DFT results

[LDA] tetragonal SnGa2Te(110) surface [I-42d, No. 122], film thickness 6.5 Å (remark: doubtful: it includes the strain energy of another functional's geometry): specific surface energy = 0.61 J m⁻²
[PBEsol] calcite-type FeBO3, neutral boron self-interstitial, simulation box of 40 atoms: largest host-atom relaxation distance = 1.058 Å
[HSE06] orthorhombic AlZnZr2(010) surface [Amm2, No. 38], film thickness 10.1 Å: density of electronic states g(E) within roughly 0.2 eV on either side of the Fermi level = 0.774 states/eV per atom
[r2SCAN+D3(BJ)] orthorhombic ordered In0.5Al0.5As0.375Sb0.625 [Fmm2, No. 42], neutral missing aluminum atom (next to 2 As and 2 Sb), pure-element reservoirs, 32-atom supercell: formation energy E_f = 3.11 eV